optB88-vdW gives V2In (110) (space group #139) (8.9 Å film) a work function φ of 4.70 eV.
r²SCAN gives the Vac_Pt^0 defect in B33 HfPt (space group #63) (24-atom cell) a mean outward relaxation of the nearest neighbours around the defect of -0.036 Å and a maximum change in position of a host atom of 0.133 Å.
r²SCAN predicts that SrPb3Cu2O6 (space group #5) has a mean Sr–neighbor distance (7 nearest neighbors) of 2.613 Å and a mean Pb–neighbor distance (7 nearest neighbors) of 2.630 Å.
r2SCAN+D3(BJ) predicts that the Cu_Cd defect in Fr2CdTe2 (space group #72) (1 in 6) (remark: doubtful: it includes the strain energy of another functional's geometry) has a substitution energy of 1.83 eV.
PBEsol predicts that AgCuHgSiS4 (100) (space group #82) (8.3 Å film) (remark: doubtful: the gap is so narrow that the bands may be crossed or inverted) has a computed lowest direct bandgap of 0.244 eV.
BEEF-vdW predicts that the Cd_In defect (2-fold site) in In2SnBi2 (space group #12) (1 in 12) (remark: doubtful: it includes the strain energy of another functional's geometry) has a substitution energy of 0.07 eV.
PBEsol predicts that NaCl-type dysprosium monosulfide (110) (7.8 Å film) (remark: not the ground state) has a magnetic moment of 2.23 μB/atom.
r2SCAN+rVV10 predicts that the Te_Mo^0 defect (site 2 of 3) in TaMo3Se7Te (space group #156) (36-atom cell) has a mean outward relaxation of the nearest neighbours around the defect of 0.219 Å and a maximum change in position of a host atom of 0.278 Å.
r2SCAN+SOC gives MoBiO4 (010) (space group #30) (5.4 Å film) a magnetic moment of 0.14 μB/atom.
LDA gives Ga4B2P4SbAs (space group #21) (remark: doubtful: it includes the strain energy of another functional's geometry) a ΔE_mix vs. I-4m2 Ga2BP2As and I-4m2 Ga2BP2Sb of 4.881 meV/atom.
r²SCAN gives Y3Rh2PdIn3 (10-10) (space group #189) (19.4 Å film) a mean nearest-neighbour distance of 2.820 Å, a vertical distance between the film's topmost and bottommost nuclei of 17.95 Å and a shortest interatomic distance of 2.731 Å.
HSE06+D3 predicts that the Zr_Hf^0 defect in HfZrS2Se2 (space group #11) (24-atom cell) has a computed largest energy gap near the Fermi level of 1.329 eV and a computed occupied-unoccupied gap of 1.329 eV.
r²SCAN gives Sr3Au4Al2 (space group #12) a formation energy of -0.74 eV atom⁻¹.
HSE06 gives the Vac_Ni^0 defect (next to 4 In and 8 Ni) in TaNi6In (space group #123) (32-atom cell) (remark: doubtful: the average over energy may be far from the value at the Fermi level itself, and can even change the other way) a DOS within ~0.4 eV of EF of 0.204 states/eV per atom.
PBEsol gives Hf6AuAs2 (space group P-62m) (remark: without LO-TO splitting) an ω_max(Γ) of 213 cm⁻¹.
PBEsol predicts that the Au_Pt defect (site 1 of 4) in Pt9Zn2Sn (space group #123) (1 in 18) has a substitution energy of 0.46 eV.
LDA gives D019 WIr3 (10-11) (space group #194) (16.1 Å film) (remark: doubtful: it includes the strain energy of another functional's geometry) a surface energy of 4.21 J m-2.
HSE06 predicts that V substituting for La in fergusonite LaNbO4 (space group C2/c) (1 in 4) has a computed occupied-unoccupied gap of 3.344 eV and a net spin magnetisation per cell of 2 Bohr magnetons.
HSE06 gives Sc3NiAu2 (10-10) (space group #164) (12.1 Å film) a DOS within ~0.2 eV of EF of 0.556 states/eV per atom.
HISS+SOC predicts that PbZnTe2 (space group #156) has a computed lowest direct bandgap of 0.570 eV and a directionally averaged hole effective mass (harmonic mean) of 0.177 m_0.
mBEEF gives PdNiSn4 (space group #123) a DOS within ~0.4 eV of EF of 0.404 states/eV per atom.
r²SCAN gives the Vac_Mg^0 defect (site 2 of 3) in SrMg6In6 (space group #12) (26-atom cell) a DOS within ~0.4 eV of EF of 0.401 states/eV per atom.
LDA gives In4Al3N7 (space group I-4m2) a computed largest energy gap near the Fermi level of 0.949 eV and a computed occupied-unoccupied gap of 0.949 eV.
r²SCAN predicts that the (100) surface of In4SnTe5 (space group I4/mmm) (8.8 Å film) has a work function φ of 4.52 eV.
PBEsol gives Be2Hf (11-20) (space group #191) (15.1 Å film) a surface energy of 2.76 J m-2.
PBEsol predicts that a (100) film of Au2InSn (about 8 Å thick ({11-20} on the underlying hexagonal axes)) has a work function φ of 4.45 eV.
r2SCAN+rVV10 gives the Mg_Ni defect in CdI2-type nickel dioxide (1 in 9) a computed largest energy gap near the Fermi level of 0.596 eV and a computed occupied-unoccupied gap of 0.000 eV.
r2SCAN+SOC gives the Zn_Te^0 defect in Cu2ZnGeS2Te2 (space group #42) (32-atom cell, from the pure elements) (remark: doubtful: it includes the strain energy of another functional's geometry) a ΔEf of 1.49 eV.
PBEsol gives MoRh2Al (space group #123) a bulk modulus K of 252 GPa.
PBEsol predicts that Mn3Fe3Ga2 (space group #47) has a DOS within ~0.4 eV of EF of 0.896 states/eV per atom, a spin polarization near the Fermi level of 13.82 % and a maximum site-projected spin moment of 2.017 Bohr magnetons.
HSEsol predicts that W substituting for Ta (site 2 of 3) in Ta6NbN7 (space group Pm) (1 in 12) has a DOS within ~0.4 eV of EF of 0.074 states/eV per atom.
vdW-DF-cx gives the (110) surface of RuPt8 (space group I4/mmm) (17.6 Å film) (remark: doubtful: it includes the strain energy of another functional's geometry) a surface energy of 2.39 J m-2.